DFT results

1. NbCrSi (P-62m): GGA-PBEsol DOS near E_F (about ±0.2 eV) 0.512 states/eV per atom
2. orthorhombic Si5C3Ge2 (Imm2, orthorhombic), biaxially strained by +1% in the (001) plane: r²SCAN DOS near E_F (about ±0.2 eV) 0.099 states/eV per atom, energy difference ΔE with respect to the unstrained lattice 1.921 meV/atom, ⟨σ_∥⟩ (tension positive) 2.149 GPa
3. HfGe2 (Cmcm), +4.5% shear strain between [010] and [001]: PW91 DOS near E_F (about ±0.2 eV) 0.243 states/eV per atom
4. Ag (Im-3m): r²SCAN (remark: doubtful) DOS near E_F (about ±0.2 eV) 0.275 states/eV per atom
5. trigonal CrMnPSb (P3m1, trigonal): GGA-PBE DOS near E_F (about ±0.2 eV) 0.556 states/eV per atom, ⟨v_F⟩ 3.528 10⁵ m/s, spin polarization ratio near the Fermi energy 0.09 %, highest spin magnetic moment among all atomic sites 2.895 μ_B
6. monoclinic Ag4CuInSn2 (Pm, monoclinic), biaxially strained by -1% in the (010) plane: r²SCAN DOS near E_F (about ±0.2 eV) 0.286 states/eV per atom, ⟨σ_∥⟩ (tension positive) -0.883 GPa
7. tetragonal Si2CGe (P-4m2, tetragonal), (001) biaxial strain, ε_∥ = +2%, ε_⊥ = 0: GFN1-xTB (tight binding) DOS near E_F (about ±0.2 eV) 0.078 states/eV per atom, energy difference ΔE with respect to the unstrained lattice 11.19 meV/atom, ⟨σ_∥⟩ (tension positive) 5.335 GPa
8. 1T-PtSe2 (P-3m1, trigonal): optB88-vdW (remark: doubtful: it relaxed to a cell whose proportions differ from the given one's by over 8%) DOS near E_F (about ±0.2 eV) 0.155 states/eV per atom, ⟨v_F⟩ 3.412 10⁵ m/s, arithmetic mean of the Voigt and Reuss shear moduli 27.05 GPa, aggregate Young's modulus Y (VRH) 67.01 GPa, C11 157.0 GPa, C12 50.01 GPa
9. Ag3Pt (Pm-3m), +1.5% biaxial strain in the (001) plane: r²SCAN (remark: doubtful) DOS near E_F (about ±0.2 eV) 0.251 states/eV per atom
10. trigonal TiMoN2 (P-3m1, trigonal): PBE+SOC (remark: doubtful) DOS near E_F (about ±0.2 eV) 0.281 states/eV per atom
11. orthorhombic Pt3Cd3In2 (Pmm2, orthorhombic): GGA-PBEsol DOS near E_F (about ±0.2 eV) 0.331 states/eV per atom
12. hexagonal IrCuAl6 (P-6m2, hexagonal): GGA-PBE DOS near E_F (about ±0.2 eV) 0.339 states/eV per atom